Simulation summary

| formula | space group | theory | formation energy referenced to the P-3m1 phases of HfSe2 and TiSe2 [meV atom⁻¹] |
|---|---|---|---|
| Hf3TiSe8 | P-3m1 | r2SCAN+D3(BJ) | 11.29 |